Simulation summary

Q: What does r²SCAN give for the Y2Mo3Si4(100) surface (P2_1/c)?
A: The work function is 4.1 eV.

Task: estimate the r²SCAN result for the MoSi2-type Au2Al(211) surface.
Answer: work function 4.7 eV

Q: What does r²SCAN give for the Pt6CuSn(110) surface (Fm-3m)?
A: The work function is 4.9 eV.

Task: estimate the r²SCAN result for the AgPd2PtS4(101) surface (P4_2/m).
Answer: work function 5.4 eV

Q: What does r2SCAN+rVV10 give for the (71-1) surface of Zr5N2 (C2/c)?
A: The work function is 3.3 eV.

Q: What does r²SCAN give for the hexagonal TaSi2(10-12) surface?
A: The work function is 4.9 eV.
Experiment gives TaSi2 (P6222) a work function of 4.71 eV (298 K).

Q: What does r²SCAN give for the Pd5TlAs(112) surface (P4/mmm)?
A: The work function is 4.7 eV.

Q: What does r2SCAN+rVV10 give for the Pr5AgSn3(0001) surface (P6_3/mcm)?
A: The work function is 2.9 eV.

Q: What does r²SCAN give for the Zr2C(0001) surface (P-3m1)?
A: The work function is 4.5 eV.

Q: What does r2SCAN+rVV10 give for the YAg2(001) surface (I4/mmm)?
A: The work function is 4.4 eV.

Task: estimate the r²SCAN result for the (11-20) surface of Ti2Ta2In (R-3m).
Answer: work function 4.2 eV

Q: What does r²SCAN give for the La2Au17(01-12) surface (R-3m)?
A: The work function is 4.6 eV.

Q: What does r²SCAN give for the (100) surface of Hf2CuGe2 (C2/m)?
A: The work function is 4.1 eV.

Q: What does r²SCAN give for the (101) surface of Ta4VGe3 (I4/mcm)?
A: The work function is 4.2 eV.

Task: estimate the r²SCAN result for the Heusler Fe2TiAl(110) surface.
Answer: work function 4.5 eV

Q: What does r²SCAN give for the PbLu2O2(103) surface (I4/mmm)?
A: The work function is 3.5 eV.

Q: What does r²SCAN give for the Ta2W4Mo(11-20) surface (R-3m)?
A: The work function is 4.8 eV.

Task: estimate the r²SCAN result for the (001) surface of YMn2Ge2 (I4/mmm).
Answer: work function 3.1 eV

Task: estimate the r²SCAN result for the V3Mn2Ru(116) surface (P4/mmm).
Answer: work function 3.9 eV

Task: estimate the r2SCAN+rVV10 result for the La2N(10-14) surface (R-3m).
Answer: work function 2.8 eV

Task: estimate the r²SCAN result for the (201) surface of ScZr2Sb (P42/mmc).
Answer: work function 3.6 eV

Q: What does r²SCAN give for the CeRh3B2(10-11) surface (P6/mmm)?
A: The work function is 3.6 eV.

Task: estimate the r²SCAN result for the Sc2VIr5B2(311) surface (P4/mbm).
Answer: work function 4.4 eV

Q: What does r²SCAN give for the (121) surface of Cu3Al (Pmmn)?
A: The work function is 4.8 eV.

Q: What does GGA-PBEsol give for the (221) surface of Ti6AlSb (Pm-3)?
A: The work function is 3.8 eV.

Q: What does r²SCAN give for the BaCu6As2(001) surface (P4/mmm)?
A: The work function is 1.4 eV.

Task: estimate the r²SCAN result for the (100) surface of CaPdAs (Pnma).
Answer: work function 2.2 eV

Q: What does r²SCAN give for the CuBe4Al(110) surface (F-43m)?
A: The work function is 4.4 eV.

Task: estimate the r2SCAN+rVV10 result for the (11-22) surface of RuB (P-6m2).
Answer: work function 4.5 eV

Q: What does r²SCAN give for the ZrCo2Si2(103) surface (I4/mmm) (nonmagnetic calculation)?
A: The work function is 4.5 eV.

Q: What does r2SCAN+D4 give for the Y3N2(0001) surface (R-3m)?
A: The work function is 3.5 eV.

Task: estimate the r²SCAN result for the Fe5Ga(021) surface (Cmmm).
Answer: work function 3.9 eV